Calculated properties

- C13H17ClN2O in P-1: r²SCAN + SOC valence-band spin splitting Δv 0.00 meV, k-linear spin-splitting coefficient of the valence band 0.00 eV Å, conduction-band spin splitting 0.00 meV, CB spin-splitting coefficient α 0.00 eV Å